DFT results

Crystal & Space group & Theory & Remark & Energy of mixing from K2PdTe2 and K2NiTe2 in the Immm structure [meV/atom] \\
\hline
K$_{4}$NiPdTe$_{4}$ & C2/m & HSE12 & doubtful: it includes the strain energy of another functional's geometry & -2.499 \\